First-principles data

Compound	Space group	System	Functional	Remark	Result	observed
tugtupite (AlBeClNa4O12Si4)	-	Na-site Cd, 1 in 8	DFT-PBEsol	-	computed widest gap near the Fermi level 3.022 eV; computed gap between filled and empty levels 0.227 eV	-
potassium silver zirconium telluride K2Ag2ZrTe4	C222, no. 21	Zr-site Nb, 1 in 4	DD-RSH-CAM	doubtful	computed widest gap near the Fermi level 1.651 eV	-
Ga2In2SeTe3	P3m1, no. 156	-	OFR2	-	computed widest gap near the Fermi level 0.255 eV; computed gap between filled and empty levels 0.255 eV	-
WN2	Fd-3m	V substituting for W, 12.5% V	r2SCAN+D3(BJ)-ATM	-	computed widest gap near the Fermi level 0.935 eV; computed gap between filled and empty levels 0.000 eV	-
Ruddlesden-Popper Ba2ZrO4	I4/mmm	Ca substituting for Zr, 1 in 5	DFT-HSE06	-	computed widest gap near the Fermi level 3.896 eV; computed gap between filled and empty levels 0.161 eV; net spin moment of the cell 2 μB; largest spin moment on one atom 0.802 μB	-
strontium gold antimonide Sr2AuSb	Fm-3m, no. 225	-	DFT-HSE06	-	computed widest gap near the Fermi level 0.835 eV; computed gap between filled and empty levels 0.835 eV	-
thortveitite-type In2O7Si2	-	In-site Se, 1 in 6	DFT-r2SCAN	-	computed widest gap near the Fermi level 1.191 eV; computed gap between filled and empty levels 1.149 eV	-
B2K2O6Zr	R-3m, no. 166	K-site Sr, 1 in 8	r2SCAN+D3(BJ)-ATM	-	computed widest gap near the Fermi level 4.067 eV; computed gap between filled and empty levels 0.000 eV	-
Sn4S3Se5	P3m1	As substituting for Se (site 2 of 5), 1 in 15	optB88-vdW	doubtful: the moment doesn't fit the electron count, so bands are partly filled on this k-mesh	computed widest gap near the Fermi level 0.319 eV; computed gap between filled and empty levels 0.000 eV	-
ordered Ga0.25Al0.75As	R3m, no. 160	-	DFT-PBEsol	-	computed widest gap near the Fermi level 1.168 eV; computed gap between filled and empty levels 1.168 eV	Ga0.25Al0.75As (alloy, F-43m): band gap 2.0 eV (300 K, indirect, Schottky barrier photoresponse)
Mg3BN3	P4/mmm	-	PBE0-1/3	-	computed widest gap near the Fermi level 2.679 eV; computed gap between filled and empty levels 2.679 eV	-
ordered Sn0.5Ge0.5Te	C2, no. 5	Sn-site Bi (site 2 of 3), 1 in 9	DFT-HSE06	-	computed widest gap near the Fermi level 0.268 eV; computed gap between filled and empty levels 0.000 eV	-
Cu3PS2Se2	Pmn21	-	HSE03	-	computed widest gap near the Fermi level 1.399 eV; computed gap between filled and empty levels 1.399 eV	-
scandium indium oxide ScInO3	R3, no. 146	O-site P (site 2 of 2), 1 in 24	HSE12s	doubtful	computed widest gap near the Fermi level 1.596 eV	-
Y3Sc2In2N7	Imm2	Sn substituting for In (site 2 of 2), 1 in 4	DFT-PBEsol	-	computed widest gap near the Fermi level 0.680 eV; computed gap between filled and empty levels 0.000 eV	-
Cd5S2Se4Zn	P31m, no. 157	-	B3PW91	-	computed widest gap near the Fermi level 2.239 eV; computed gap between filled and empty levels 2.239 eV	-